Within HSE, substitutional Hg on the Ge site in rutile germania (P4₂/mnm) (charge 0, S = 1, approximately D2h symmetry) is found to have an integrated spin density summed over all Ge sites of -0.01 electrons, an integrated spin density summed over all Hg sites of 0.53 electrons and an integrated spin density summed over all O sites of 1.48 electrons.
Within DD-RSH-CAM, Ir on Zn's site in ZnTe (F-43m) (remark: a charge may not be stable) is found to have a most positive stable charge of 2 e and a minimum stable charge q_min of -2 e.
Diffusion of interstitial Zn in zinc-blende gallium(III) arsenide (F4̄3m) (path: the lowest for long-range travel, charge 0) was studied in HSE (remark: a rival form or path lies close; the same calculation in r2SCAN missed its lab check), where its ΔP_min, lowest principal value of the transition-state elastic dipole tensor less the orientational average of the ground-state one (P > 0 for expansion) equals -2.1 eV, its intermediate principal value of the saddle-point elastic dipole tensor relative to the orientation-averaged ground state (positive = expansive) equals -1.0 eV and its largest principal value of the saddle-point elastic dipole tensor relative to the orientationally averaged ground-state dipole tensor (positive for lattice expansion) equals 3.1 eV.
Within PBEsol on HSE06 geometries, As on Si's site next to Ga on Si's site in alpha-quartz SiO2 (P3221) (charge -1, spin 1/2, about C1 symmetry, nucleus: Ga with 4 O at 1.80 to 1.82 Å, part of the defect, 3.25 Å from the atom with the most spin) (remark: this charge is never the stable one; the isotropic part lacks core polarization) is found to have an A_iso(⁶⁹Ga) of 83.6 MHz and an axial hyperfine coupling constant b of ⁶⁹Ga (with A∥ = a + 2b) of 3.88 MHz.